DFT results

1. hexagonal MgTe(10-10) deposited on orthorhombic GeSe(100): r²SCAN+rVV10 with HSE06 band edges valence band offset (film relative to the substrate) -0.804 eV, conduction band offset (film relative to the substrate) 0.978 eV
2. film of cubic KCl(100) on trigonal BaMg$_{2}$Bi$_{2}$(0001): r²SCAN+rVV10 work of separation (WoS) 0.415 J/m², shortest nearest-neighbor distance across the interface 2.55 Å, interface dipole -1.54 eV
3. film of hexagonal YSi$_{2}$(10-10) on cubic V$_{3}$Ge(110): r²SCAN+rVV10 work of separation (WoS) 4.94 J/m², shortest nearest-neighbor distance across the interface 2.43 Å, Φ(film) − Φ(substrate) 0.719 eV
4. film of cubic TiN(100) on tetragonal NbPd$_{3}$(001): r²SCAN+rVV10 work of separation (WoS) 2.69 J/m², shortest nearest-neighbor distance across the interface 2.08 Å, Φ(film) − Φ(substrate) -1.92 eV
5. Si$_{1-x}$Ge$_{x}$ (x = 0.03125)/Si heterojunction on a (001) Si$_{0.71875}$Ge$_{0.28125}$ substrate: HSE06 + spin-orbit coupling conduction band offset (second layer relative to the first layer) -0.0211 eV, valence band offset (first layer relative to the second layer) 0.0120 eV, computed E$_{g}$(first layer) 0.949 eV, computed E$_{g}$(second layer) 0.940 eV
6. K$_{4}$InBr$_{4}$Cl (I4/m): r²SCAN+rVV10 shear modulus G 8 GPa, E 22 GPa
7. film of hexagonal Mg(0001) on hexagonal Ti(0001), lattice match 4: r²SCAN+rVV10 work of separation (WoS) 2.53 J/m², shortest nearest-neighbor distance across the interface 2.79 Å, Φ(film) − Φ(substrate) -0.862 eV
8. Li$_{3}$Zn$_{2}$Be$_{8}$B$_{3}$O$_{16}$ (103) surface (P-4): r²SCAN γ$_{surf}$ 1.4 J/m²
9. 4H-SiC–a-Si$_{0.8}$Sc$_{0.2}$O$_{1.16}$N$_{0.5}$ interface: r²SCAN with hybrid band edges (remark: a learned potential made the glass) valence-edge offset (barrier for holes from the semiconductor into the insulator) 1.04 eV
10. film of orthorhombic Bi$_{2}$TeO$_{5}$(100) on orthorhombic PdS$_{2}$(001): r²SCAN+rVV10 work of separation (WoS) 0.352 J/m², shortest nearest-neighbor distance across the interface 2.95 Å, interface dipole -0.0500 eV
11. LuB$_{3}$ (Pmma): r²SCAN magnetic moment 0.0 μB per atom
12. monoclinic InNbO$_{4}$(110) deposited on cubic PbS(110): r²SCAN+rVV10 with HSE06 band edges valence band offset (film relative to the substrate) -3.26 eV, conduction band offset (film relative to the substrate) 1.16 eV
13. Pt(001) on top of KTaO$_{3}$(110) (cubic perovskite type): r²SCAN+rVV10 with HSE06 band edges Schottky barrier height for electrons 0.439 eV
14. hexagonal GaS(0001) deposited on rhombohedral KErS$_{2}$(0001): r²SCAN+rVV10 with HSE06 band edges (remark: 4f levels left out) valence band offset (film relative to the substrate) -1.77 eV, conduction band offset (film relative to the substrate) -2.69 eV
15. Sc contact on SiGe(001): r²SCAN γ$_{int}$ -2.59 J/m²
16. ZrSe$_{2}$/WS$_{2}$ heterobilayer: r²SCAN+rVV10 interlayer adhesion energy 15.8 meV/Å^2, van der Waals gap 3.40 Å, interface dipole 0.0583 eV
17. film of hexagonal BeO(10-10) on cubic KMgF$_{3}$(100): r²SCAN+rVV10 work of separation (WoS) 0.835 J/m², shortest nearest-neighbor distance across the interface 1.61 Å, interface dipole 0.945 eV
18. film of monoclinic Pd$_{5}$B$_{2}$(201) on rhombohedral ZnSnO$_{3}$(11-20): r²SCAN+rVV10 shortest nearest-neighbor distance across the interface 1.34 Å, interface dipole -0.882 eV
19. Si$_{1-x}$Ge$_{x}$ (x = 0.3125)/Si$_{1-x}$Ge$_{x}$ (x = 0.09375) heterojunction on a (001) Si substrate: HSE06 + spin-orbit coupling conduction band offset (second layer relative to the first layer) -0.0757 eV, valence band offset (first layer relative to the second layer) 0.226 eV, computed E$_{g}$(first layer) 0.896 eV, computed E$_{g}$(second layer) 1.05 eV
20. film of cubic CaF$_{2}$(111) on trigonal MgAl$_{2}$C$_{2}$(0001): r²SCAN+rVV10 work of separation (WoS) 0.519 J/m², shortest nearest-neighbor distance across the interface 1.86 Å, interface dipole -1.27 eV
21. P42/mnm TiO2(110) on C2/c Ta2O5(110): r²SCAN+rVV10 work of separation (WoS) 0.827 J/m², shortest nearest-neighbor distance across the interface 1.76 Å, interface dipole -0.141 eV
22. pyrite-type zinc disulfide, partner: Ag(001): r²SCAN with HSE06's edges n-type Schottky barrier height with Ag(001) (r2SCAN with HSE06 band edges) 1.02 eV, Schottky barrier height for holes φ$_{Bp}$ against silver (001), calculated with r2SCAN and HSE06 band-edge positions 1.48 eV
23. P42/mnm IrO2(101) on Pm-3m PrHg(111), fit 3: r²SCAN+rVV10 work of separation (WoS) 5.13 J/m², shortest nearest-neighbor distance across the interface 2.23 Å, Φ(film) − Φ(substrate) 2.67 eV
24. monoclinic V$_{2}$O$_{5}$(001) deposited on orthorhombic TlF(001): r²SCAN+rVV10 with HSE06 band edges valence band offset (film relative to the substrate) -2.06 eV, conduction band offset (film relative to the substrate) -2.72 eV
25. GaAs0.4375Sb0.5625/In0.5Al0.1875Ga0.3125As on InP(001): HSE06 + spin-orbit coupling conduction band offset (second layer relative to the first layer) -0.306 eV, valence band offset (first layer relative to the second layer) 0.544 eV, computed E$_{g}$(first layer) 0.693 eV, computed E$_{g}$(second layer) 0.931 eV
26. cubic PbS(111) covered by orthorhombic TiGe$_{2}$(010): r²SCAN+rVV10 with HSE06 band edges (remark: this method failed a lab check: a barrier's change between two metals on one substrate) Schottky barrier height for holes 0.00733 eV
27. Pt$_{3}$Co on a-SiO$_{2}$: r²SCAN with HSE06 band edges (remark: a learned potential made the glass; doubtful) Schottky barrier height for holes 4.16 eV
28. Fm-3m LiH(100) on P63mc CdS(10-10): r²SCAN+rVV10 with HSE06 band edges valence band offset (film relative to the substrate) 0.210 eV, conduction band offset (film relative to the substrate) 1.98 eV
29. film of cubic KCl(110) on cubic Mg$_{2}$Ge(110), lattice match 2: r²SCAN+rVV10 work of separation (WoS) 0.633 J/m², shortest nearest-neighbor distance across the interface 2.72 Å, interface dipole -2.60 eV
30. P63/mmc Hf3Al3C5(0001) on F-43m BeTe(110): r²SCAN+rVV10 (remark: this method failed a lab check: work of separation) work of separation (WoS) 1.25 J/m²
31. Cr(110) on top of LiNbO$_{3}$(11−20) (lithium niobate type): r²SCAN+rVV10 (remark: this method failed a lab check: a work of adhesion's change between two substrates) interfacial cleavage energy 1.99 J/m², W$_{adh}$ (upper limit 2 × metal surface energy) 1.99 J/m², wetting angle θ 111 degrees
32. Os contact on BeTe(001): r²SCAN γ$_{int}$ 2.39 J/m²